DFT results

formula, symmetry, case, theory, remark, result, measured
SrPdAl3, I4mm, +3.38% shear strain between [001] and [110], HSE06, -, average DOS within approximately ±0.2 eV of the Fermi level 0.354 states/eV per atom; E_strain 2.149 meV atom⁻¹; shearing stress 1.185 GPa, -
Lu2Ni2Al, Immm, -, r2SCAN, -, average DOS within approximately ±0.2 eV of the Fermi level 0.579 states/eV per atom, -
MgY2Rh2, Immm, at 6 GPa, HSE06, -, average DOS within approximately ±0.2 eV of the Fermi level 0.404 states/eV per atom, -
titanium monofluoride (TiF), R-3m, -, LDA (VWN), "doubtful: the average over energy may be far from the value at the Fermi level itself, and can even change the other way", average DOS within approximately ±0.2 eV of the Fermi level 0.336 states/eV per atom; mean Fermi speed 1.646 10⁵ m/s, -
TiIrCoIn, F-43m, -, r2SCAN, -, average DOS within approximately ±0.2 eV of the Fermi level 0.356 states/eV per atom; mean Fermi speed 4.189 10⁵ m/s; electron spin polarization in an energy window around E_F 78.06 %; maximum site-projected spin moment 1.427 μB, -
TiTaCr4, F-43m, +2% biaxial strain in the (110) plane, optB88-vdW, -, "average DOS within approximately ±0.2 eV of the Fermi level 0.708 states/eV per atom; E_strain 10.06 meV atom⁻¹; average in-plane normal stress (+ tensile, − compressive) 5.874 GPa", -
HfTaNbMo3, Cmm2, -, r2SCAN, -, average DOS within approximately ±0.2 eV of the Fermi level 0.878 states/eV per atom; unscreened plasma energy averaged over polarisation directions 6.860 eV; directionally averaged resistivity–mean free path product 6.826 10⁻¹⁶ Ω m², -
ScZn5, F-43m, -, PBEsol+SOC, -, average DOS within approximately ±0.2 eV of the Fermi level 0.434 states/eV per atom, -
TaFePtPd, I-4m2, +2% biaxial strain in the (001) plane, r2SCAN, -, "average DOS within approximately ±0.2 eV of the Fermi level 0.778 states/eV per atom; mean Fermi speed 2.797 10⁵ m/s; electron spin polarization in an energy window around E_F -49.72 %; maximum site-projected spin moment 2.649 μB; E_strain 10.85 meV atom⁻¹; average in-plane normal stress (+ tensile, − compressive) 5.228 GPa", -
B2 MnPd, Pm-3m, -2.4% biaxial strain in the (001) plane, PBEsol, not the ground state, "average DOS within approximately ±0.2 eV of the Fermi level 0.522 states/eV per atom; mean Fermi speed 4.908 10⁵ m/s; electron spin polarization in an energy window around E_F -51.98 %; maximum site-projected spin moment 3.974 μB; average in-plane normal stress (+ tensile, − compressive) 1.265 GPa", "unstrained MnPd (P4/mmm): ordered moment 4.4 μB (for Mn, neutron diffraction)"
Ta4Nb3, I4/mmm, -, LDA, -, average DOS within approximately ±0.2 eV of the Fermi level 1.493 states/eV per atom, -
CuSbTe, Pmn21, -, AM05, -, average DOS within approximately ±0.2 eV of the Fermi level 0.381 states/eV per atom, -
Ga3AlP2Bi2, P3m1, -, PBEsol, -, average DOS within approximately ±0.2 eV of the Fermi level 0.153 states/eV per atom; polycrystalline shear modulus in the Voigt-Reuss-Hill approximation 25.08 GPa; Young's modulus E in the Hill approximation 65.51 GPa; single-crystal elastic constant C11 89.64 GPa; single-crystal elastic constant C12 44.45 GPa; single-crystal elastic constant C13 31.07 GPa, -
In4GaN2Sb3, R3m, -, LDA, -, average DOS within approximately ±0.2 eV of the Fermi level 0.205 states/eV per atom, -
Zr2BC, Amm2, -, r²SCAN+SOC, -, average DOS within approximately ±0.2 eV of the Fermi level 0.380 states/eV per atom; mean Fermi speed 4.574 10⁵ m/s, -
ScTa2Al4, I4/mmm, -, r²SCAN+SOC, -, average DOS within approximately ±0.2 eV of the Fermi level 0.367 states/eV per atom, -
YTiPdCu, F-43m, -, r2SCAN, -, average DOS within approximately ±0.2 eV of the Fermi level 0.971 states/eV per atom; mean Fermi speed 3.321 10⁵ m/s; electron spin polarization in an energy window around E_F 39.11 %; maximum site-projected spin moment 1.296 μB; unscreened plasma energy averaged over polarisation directions 4.856 eV; directionally averaged resistivity–mean free path product 10.86 10⁻¹⁶ Ω m², -
Ti4RuCu3, P4mm, -, r2SCAN, -, average DOS within approximately ±0.2 eV of the Fermi level 0.825 states/eV per atom, -
TiGeS2Se2, C2/m, on the lattice of SiGeS2Se2, r²SCAN+rVV10, -, average DOS within approximately ±0.2 eV of the Fermi level 0.184 states/eV per atom, -
Mo6Ge2P, P-62m, -, HSE06, -, average DOS within approximately ±0.2 eV of the Fermi level 0.515 states/eV per atom, -
TaZrWMo, P4mm, -, r²SCAN+SOC, -, average DOS within approximately ±0.2 eV of the Fermi level 1.160 states/eV per atom; mean Fermi speed 4.633 10⁵ m/s, -
MgDyAlPb2, P3m1, -, N12, -, average DOS within approximately ±0.2 eV of the Fermi level 1.571 states/eV per atom; electron spin polarization in an energy window around E_F -79.80 %; maximum site-projected spin moment 4.314 μB, -
TiNi4Ga, F-43m, on the lattice of ZrNi4Ga, optB88-vdW, -, average DOS within approximately ±0.2 eV of the Fermi level 0.975 states/eV per atom, -
Ti3Zn2Cd, Cmmm, -, SOGGA, -, average DOS within approximately ±0.2 eV of the Fermi level 1.087 states/eV per atom; electron spin polarization in an energy window around E_F -14.70 %; maximum site-projected spin moment 0.353 μB, -
TiMo2Pt2Al3, P4mm, -, r2SCAN, -, average DOS within approximately ±0.2 eV of the Fermi level 0.476 states/eV per atom, -
HfRhPt, P63/mmc, -, PBEsol, -, average DOS within approximately ±0.2 eV of the Fermi level 0.590 states/eV per atom; polycrystalline shear modulus in the Voigt-Reuss-Hill approximation 55.54 GPa; Young's modulus E in the Hill approximation 154.0 GPa; single-crystal elastic constant C11 345.6 GPa; single-crystal elastic constant C12 209.6 GPa; single-crystal elastic constant C13 129.5 GPa, -
La2AuO2, I4/mmm, -, HSE06, -, average DOS within approximately ±0.2 eV of the Fermi level 0.239 states/eV per atom, -
Sr2PdPtPb6, Amm2, -, HSE06, -, average DOS within approximately ±0.2 eV of the Fermi level 0.333 states/eV per atom, -
Mg4LaY, F-43m, -, vdW-DF-C09, -, average DOS within approximately ±0.2 eV of the Fermi level 1.046 states/eV per atom, -
In2Ga2Sb3As, P3m1, +3% biaxial strain in the (0001) plane, HSE06, -, "average DOS within approximately ±0.2 eV of the Fermi level 0.045 states/eV per atom; E_strain 17.29 meV atom⁻¹; average in-plane normal stress (+ tensile, − compressive) 2.875 GPa", -
Pd2GeSb, Pmc21, on the lattice of Rh2GeSb, HISS+SOC, -, average DOS within approximately ±0.2 eV of the Fermi level 0.334 states/eV per atom, -
HfIn5, Cmmm, -, r2SCAN, -, average DOS within approximately ±0.2 eV of the Fermi level 0.490 states/eV per atom, -